Calculated properties

formula; functional; splitting of the top two valence bands [eV]
LiNbO3-type magnesium titanate; r2SCAN meta-GGA; 0.00